Calculated properties

When a Ce-on-Bi substitution in α-bismuth triselenide (μ_Ce − μ_Ce(elemental) = 0 eV, μ_Bi − μ_Bi(elemental) = 0 eV) is calculated with r2SCAN+rVV10 with HSE06 band edges (remark: not checked against measurements), the formation energy at the VBM for charge state +1 is -4.23 eV.
We ran r²SCAN on a Mg-on-Si substitution in 4H-silicon carbide (4H polytype, charge 0, C3v symmetry, local vibrational mode: the highest of 3, mostly of atoms other than the defect's Mg, in a phonon gap) (remark: its lab check passed, but had no case like this) and found that its harmonic vibrational wavenumber is 711 cm-1, its ω_harm (96-site cell, 1 k-point) is 692 cm-1, its harmonic frequency with ²⁶Mg replacing ²⁴Mg at the defect's Mg site is 709 cm-1 and its harmonic LVM frequency ω with ¹³C instead of ¹²C at one C neighbor 2.06 Å from the defect Mg atom is 694 cm-1.
We ran optB88-vdW//rev-vdW-DF2 on the reaction cyclo[CH(SiI2)CHCHCHCH]* → cyclo[CH(SiI)CHCHCHCH]* + I* on Ni/Si-terminated NiSi(010) (axes b < a < c) (remark: not checked against measurements; a bond is so stretched that an adsorbate may be little more than its pieces) and found that its surface reaction energy ΔE, each adsorbate in its own cell is -0.25 eV.
We ran r2SCAN molecular dynamics on one impact of a neutral 25 eV He atom on clean (100)-oriented tungsten surface (normal impact, aim point at in-plane distances of 1.86 and 1.91 Å from two outermost-layer W atoms, sample at 0 K, depths referenced to the topmost host atom, negative outward) (remark: one trajectory, not a mean) and found that its depth of the incident particle at 0.4 fs is -2.97 Å, its depth of the incident particle at 2.3 fs is -2.32 Å, its depth of the incident particle at 4.1 fs is -1.67 Å, its depth of the incident particle at 6 fs is -1.02 Å, its depth of the incident particle at 8 fs is -0.37 Å and its depth of the incident particle at 10 fs is 0.27 Å.
We ran a collision-limit estimate on ωB97M-V//PBE0-D3(BJ) on the gas-phase reaction HfH(OMe)3 → Hf(OMe)3 + H (remark: not checked against measurements) and found that its upper bound on log10(k∞/s⁻¹) at 200 °C is -20.1, its upper bound on log10(k∞/s⁻¹) at 300 °C is -13.6 and its upper bound on log10(k∞/s⁻¹) at 400 °C is -9.0.
When O3 adsorbed on α-cristobalite SiO2(101) with 4.9 Cl per nm² (coverage 0.61 per nm², intact) is calculated with r2SCAN+rVV10 (remark: at best metastable, as a reacted form is lower in r2SCAN+rVV10), the deformation energy of the surface is 0.01 eV, the E_def(adsorbate) is 0.00 eV, the interaction energy (E_int) of the distorted fragments, adsorbate and surface is -0.30 eV, the change in nonlocal dispersion energy on adsorption is -0.17 eV, the adsorption-induced change in zero-point energy is 0.03 eV and the top harmonic vibrational wavenumber of the adsorbate is 1232 cm-1.
When HfS2(P-3m1):Re_Hf 11.1%, 1.7×10²¹ cm⁻³ (layered bulk, neutral dopants in a periodic supercell, undoped r2SCAN+rVV10 lattice parameters, without SOC) is calculated with HSE06 on r2SCAN+rVV10 geometries (remark: not checked against measurements), the average majority-spin Re d-level energy in the conduction band above the valence-band edge is 3.70 eV, the minimum energy of the spin-majority Re d level in the CB, measured from the valence band maximum is 3.70 eV, the upper edge of the majority-spin Re d band in the conduction band, above the VBM is 3.70 eV, the filling of the majority-spin rhenium d level in the conduction band is 0.0 % and the Re character of the majority spin Re d-derived conduction-band level is 34 %.
We ran ωB97M-V/SMD//B3LYP-D4 on the aqueous cleavage of the Ge-Ge bond of Ge(GeH3)(OH)2-GeH3 (a cluster model of germanium) by HF2⁻ (3 further explicit waters, etchant at 1 mol/L, associative path) (remark: this method missed its lab check; the change with temperature is unreliable; ωB97M-V's barriers for Ge and SiGe are far above those from measured etch rates) and found that its Gibbs free energy barrier at 80 °C (largest rise from the reactants or any preceding minimum) is 122.2 kJ mol⁻¹ and its base-10 logarithm of the per-bond Eyring rate in s⁻¹ at 80 °C and an etchant concentration of 1 mol L⁻¹ is -5.2.
When H on S's site in Ge4Se3S (space group P-1) (an ordered alloy, with the pure elements as reservoirs) is calculated with HSE06 (remark: not checked against measurements), the formation energy with the Fermi level at midgap is 2.26 eV, the most stable charge state with the Fermi level at midgap is 1 e, the formation energy at the VBM for charge state +1 is 1.53 eV and the formation energy at the VBM for charge state -1 is 3.17 eV.
When an O atom (bonded to 4 In; 2.45 Å from the defect) at an O vacancy (charge +2; the missing O was bonded to 3 In and 1 Zn; nearest metals In at 2.2 Å, In at 2.3 Å, Zn at 2.7 Å, In at 2.7 Å and In at 3.4 Å) in amorphous In-Zn mixed oxide with a molar In-to-Zn ratio of 5:1 is calculated with r²SCAN (remark: not checked against measurements; a learned potential made the glass; without the cell's charged background, about 0.2 eV higher per unit of positive charge; with the core hole its sign may differ), the initial-state oxygen 1s core-electron binding energy minus its mean value in the film without defects is 0.02 eV and the initial-state ΔBE(O 1s) vs. the same atom without the defect is 0.24 eV.
When tetragonal tungsten monoboride is calculated with PBEsol + Boltzmann transport (remark: the same calculation in r2SCAN missed its lab check), the ρ_a(373 K), phonon-limited is 18.2 micro-ohm cm, the ρ_c(373 K), phonon-limited is 24.9 micro-ohm cm and the direction-averaged phonon-limited resistivity at 373 K is 20.0 micro-ohm cm.
We ran r²SCAN on an additional atom of aluminum in nickel disilicide (space group Fm-3m) (Si-site kick-out, with the displaced Si kept in the cell) (remark: not checked against measurements; a lower pair with a displaced host atom isn't counted; the real crystal may never be dilute in its defects) and found that its formation energy relative to the most stable Al site in the extreme Ni-rich limit, where a native defect has zero formation energy is 4.55 eV, its formation energy relative to the most stable Al site in the extreme Si-rich limit, where a native defect has zero formation energy is 3.80 eV and its E_f − E_f,min for Al sites at mid-range chemical potentials is 4.18 eV.